DFT results

compound  symmetry  functional  wavelength of the dip in reflectivity [nm]  dip reflectance [%]
SrMnCuAs2  I-4m2  r²SCAN  720  27
intermetallic Nb6InSn  Amm2  r²SCAN  470  50
ZrRh4Zn2Sn  P4/mmm  r²SCAN  700  48
CaNi2GeSi  I4mm  r²SCAN  470  38
ordered Sr0.75Ca0.25Pd2  R3m  r²SCAN  740  57
Mg2Ru5AlP2 (magnesium ruthenium aluminum phosphide)  P4/mbm  r²SCAN  420  35
Y5PtS4 (yttrium platinum sulfide)  I4/mmm  r²SCAN  440  18
intermetallic TiPd2Cu  P4/mmm  r²SCAN  530  50
intermetallic CaMg2Cu2Sn2  R-3m  r²SCAN  510  45
intermetallic Li2AgIn  F-43m  r²SCAN  410  7
intermetallic Sr2Au3In4Sn  P-4m2  r²SCAN  500  53
intermetallic Zr5CuAl2  Pbam  r²SCAN  410  49
Y2CrZnC (yttrium chromium zinc carbide)  P4/mmm  r²SCAN  670  44
intermetallic BaPd2Ag3  P6/mmm  r²SCAN  460  42
intermetallic Ag9Zn2Al  P4/mmm  r²SCAN  580  75
Ba4PtSi3 (barium platinum silicide)  Pmm2  r²SCAN  480  39
La4Sb3 (lanthanum antimonide)  I-43d  r2SCAN+rVV10  610  27
intermetallic Ca5PdAu4  P4/mmm  r²SCAN  520  48
Sr2P (strontium phosphide)  R-3m  r2SCAN+rVV10  650  18
intermetallic BaPt3Ga5  Cmcm  r²SCAN  400  42
Mg3Pt2Ge3  Cmcm  r²SCAN  480  48
intermetallic PrAuSn  P63mc  r²SCAN  390  44
Sr2Ni3CuSb4 (strontium nickel copper antimonide)  P-4m2  r²SCAN  550  29
SrCuBiSb (strontium copper bismuth antimonide)  P4/nmm  r2SCAN+rVV10  480  21